With r2SCAN, we obtain for CaAu6Ga (P4/mmm) a D(E$_F$) with spin-orbit interaction of 0.33 per eV per atom. With HSE06, we obtain for Li$_2$BiNpTe$_4$ (P2/m) a calculated smallest direct gap of 1.68 eV. With r2SCAN, we obtain for NiRh2Ir (I4/mmm) an elastic constant C$_{11}$ of 410 GPa, an elastic constant C$_{12}$ of 214 GPa, an elastic constant C$_{13}$ of 207 GPa, an elastic constant C$_{33}$ of 460 GPa, an elastic constant C$_{44}$ of 196 GPa and an elastic constant C$_{66}$ of 196 GPa. With r2SCAN, we obtain for BaAuIn$_2$Si (I4mm) a number of 5p electrons per indium atom in filled states of 2.2, a DOS-weighted average of E − E$_F$ over occupied In 5p states of -3.38 eV, a number of 3p electrons per silicon atom in filled states of 3.2 and a DOS-weighted average of E − E$_F$ over occupied Si 3p states of -2.86 eV. With r2SCAN, we obtain for MnAuSb$_2$ (Pm) an average volume per atom of 22.0 Å³/atom. With r2SCAN, we obtain for NbRuGe (Pnma) an absorption cross section per unit volume of a small sphere in water from 400 to 700 nm of 11 μm²/μm³ and an absorption cross section per unit volume of a small sphere in water from 700 to 1350 nm of 3.7 μm²/μm³. Calculations on MgBi (C2/m) with r²SCAN+rVV10 yield a number of 6s electrons per bismuth atom in filled states of 1.9, a DOS-weighted average of E − E$_F$ over occupied Bi 6s states of -11.08 eV, a number of 6p electrons per bismuth atom in filled states of 4.2 and a DOS-weighted average of E − E$_F$ over occupied Bi 6p states of -2.65 eV. Calculations on C12H24N6O6S4 (P-1) with r²SCAN+rVV10 yield a ΔE$_f$ of -0.40 eV atom⁻¹. Calculations on CaFe$_4$Ge$_6$ (I$\bar{4}$2m) with r2SCAN yield a Fermi-level density of states of 0.40 per eV per atom. Calculations on Ba2AsI (R-3m) with r²SCAN+rVV10 yield an energy above hull (E$_{hull}$) of 0.0 meV atom⁻¹, a cohesive energy per atom of 4.00 eV atom⁻¹, a crystal density of 4.80 g/cm³ and a formation energy per atom including spin-orbit coupling of -1.750 eV atom⁻¹. Calculations on WIr$_3$Ga$_2$ (P4/mmm) with r2SCAN yield an average net Bader charge per W atom of 1.04 e, an average net Bader charge per Ir atom of -0.89 e and an average net Bader charge per Ga atom of 0.82 e. With r2SCAN, we obtain for Ta$_2$Ru$_3$Pt$_2$ (C2/m) an unscreened Drude plasma energy of 4.10 eV, an unscreened plasma energy (minimum over polarisation directions) of 3.52 eV, a first (lowest) plasmon energy of 13.45 eV, a percentage of solar radiation absorbed by an opaque slab of 36 %, a visible light transmission (VLT) through a 10 nm film of 15 % and a hyperbolic bandwidth of 0.00 eV. With r²SCAN+U, we obtain for NiRhNbO$_6$ (P4$_2$nm) an electron DOS effective mass of 9.2 m_e, a N$_c$ at room temperature of 7e+20 per cm³, a separation between the lowest conduction band and the next one of the same spin of 0.00 eV, a hole eff. mass of 3.7 m_e, a hole DOS effective mass of 8.1 m_e and an effective density of states in the valence band at room temperature of 5.8e+20 per cm³. With r²SCAN shifted to the HSE06 gap, we obtain for Zn$_2$SnGeP$_4$ (I$\bar{4}$) a calculated optical absorption onset relative to E$_g$ of 0.17 eV, an energy at which direct absorption first reaches 10 per micrometre of 2.69 eV, an optical absorption coefficient for vertical transitions at a wavelength of 589 nm of 1.6 per μm and a theoretical maximum power conversion efficiency of a 0.5 μm thick solar cell from direct absorption of 19.1 %. With r²SCAN+rVV10, we obtain for InGa$_3$Se$_4$ (P6$_3$mc) a d$_{NN}$(Ga–Ga) of 2.43 Å, a first-neighbor distance r(Ga–Se) of 2.47 Å and a first-neighbor distance r(In–Se) of 2.60 Å. Calculations on Pr$_6$Fe$_{13}$Hg (I4/mcm) with r2SCAN yield a d$_{NN}$(Fe–Fe) of 2.44 Å, a first-neighbor distance r(Pr–Fe) of 3.08 Å and a first-neighbor distance r(Pr–Hg) of 3.36 Å.